Calculated properties

With DFT (r2SCAN), we obtain for the neutral V_N defect in ZrTh2N4 (Pbam) (N-rich chemical potentials) a defect formation energy of 1.8 eV.